r2SCAN meta-GGA gives BP (F-43m) with Si replacing 1.56% of the P atoms (6.7×10²⁰ cm⁻³) (periodic array of neutral dopants, at the undoped r2SCAN lattice, no spin-orbit coupling) (remark: not checked against measurements) a hole–dopant scattering potential (rms matrix element × cell volume) for states 0.60 Å⁻¹ apart and 0.33 eV from the band edge of 30 eV Å³. r2SCAN meta-GGA gives substitutional Si_(1−x)Zn_x (Fd-3m, x = 3.12%, [Zn] = 1.5×10²¹ cm⁻³) (periodic array of neutral dopants, at the undoped r2SCAN lattice, no spin-orbit coupling) (remark: not checked against measurements) a hole–dopant scattering potential (rms matrix element × cell volume) for states 0.82 Å⁻¹ apart and 0.32 eV from the band edge of 180 eV Å³. LAK on r2SCAN geometries predicts that ZnTe (F-43m) with 6.25% of the Te atoms replaced by Sb (1.1×10²¹ cm⁻³) (periodic array of neutral dopants, at the undoped r2SCAN+rVV10 lattice, no spin-orbit coupling) (remark: not checked against measurements) has a hole–dopant scattering potential (rms matrix element × cell volume) for states 0.73 Å⁻¹ apart and 0.23 eV from the band edge of 160 eV Å³. TASK on r2SCAN geometries predicts that Si3Ge (P-4m2) with In on 0.521% of the Si sites (1.9×10²⁰ cm⁻³) (ordered alloy, periodic array of neutral dopants, site beside 2 Si and 2 Ge, at the undoped r2SCAN lattice, site symmetry mm2, no spin-orbit coupling) (remark: not checked against measurements; another form is close in energy, and other methods may prefer it) has a hole–dopant scattering potential (rms matrix element × cell volume) for states 0.40 Å⁻¹ apart and 0.08 eV from the band edge of 380 eV Å³. HSE06 on r2SCAN geometries predicts that GaP (F-43m) with Si on 3.12% of the P sites (7.7×10²⁰ cm⁻³) (periodic array of neutral dopants, at the undoped r2SCAN lattice, no spin-orbit coupling) (remark: not checked against measurements) has a hole–dopant scattering potential (rms matrix element × cell volume) for states 0.58 Å⁻¹ apart and 0.27 eV from the band edge of 100 eV Å³. r2SCAN on r2SCAN+rVV10 geometries gives 2H-MoTe2 (P63/mmc) with V on 2% of the Mo sites (2.6×10²⁰ cm⁻³) (bulk layered crystal, periodic array of neutral dopants, at the undoped r2SCAN+rVV10 lattice, no spin-orbit coupling) (remark: not checked against measurements) a hole–dopant scattering potential (rms matrix element × cell volume) for states 1.08 Å⁻¹ apart and 0.10 eV from the band edge of 37 eV Å³. TASK on r2SCAN geometries predicts that AlAs (F-43m) with Be replacing 1.56% of the Al atoms (3.4×10²⁰ cm⁻³) (periodic array of neutral dopants, at the undoped r2SCAN lattice, no spin-orbit coupling) (remark: not checked against measurements) has a hole–dopant scattering potential (rms matrix element × cell volume) for states 0.48 Å⁻¹ apart and 0.13 eV from the band edge of 36 eV Å³. r2SCAN meta-GGA predicts that AlAs (F-43m) with 6.25% of the As atoms replaced by C (1.4×10²¹ cm⁻³) (periodic array of neutral dopants, at the undoped r2SCAN lattice, no spin-orbit coupling) (remark: not checked against measurements) has a hole–dopant scattering potential (rms matrix element × cell volume) for states 0.78 Å⁻¹ apart and 0.18 eV from the band edge of 62 eV Å³. r2SCAN on r2SCAN+rVV10 geometries predicts that 2H-MoS2 (P63/mmc) with Nb on 3.12% of the Mo sites (5.8×10²⁰ cm⁻³) (bulk layered crystal, periodic array of neutral dopants, at the undoped r2SCAN+rVV10 lattice, no spin-orbit coupling) (remark: not checked against measurements) has a hole–dopant scattering potential (rms matrix element × cell volume) for states 0.57 Å⁻¹ apart and 0.48 eV from the band edge of 84 eV Å³. r2SCAN meta-GGA gives AlSb (F-43m) with 6.25% of the Al atoms replaced by Be (1.1×10²¹ cm⁻³) (periodic array of neutral dopants, at the undoped r2SCAN+rVV10 lattice, no spin-orbit coupling) (remark: not checked against measurements) a hole–dopant scattering potential (rms matrix element × cell volume) for states 0.72 Å⁻¹ apart and 0.22 eV from the band edge of 37 eV Å³. HSE06 on r2SCAN geometries predicts that SiGe (F-43m) with Be on 6.25% of the Ge sites (1.5×10²¹ cm⁻³) (ordered alloy, periodic array of neutral dopants, at the undoped r2SCAN lattice, no spin-orbit coupling) (remark: not checked against measurements) has a hole–dopant scattering potential (rms matrix element × cell volume) for states 0.80 Å⁻¹ apart and 0.36 eV from the band edge of 100 eV Å³. r2SCAN meta-GGA predicts that SiGe (F-43m) with Zn on 3.12% of the Si sites (7.3×10²⁰ cm⁻³) (ordered alloy, periodic array of neutral dopants, at the undoped r2SCAN lattice, no spin-orbit coupling) (remark: not checked against measurements) has a hole–dopant scattering potential (rms matrix element × cell volume) for states 0.57 Å⁻¹ apart and 0.34 eV from the band edge of 150 eV Å³.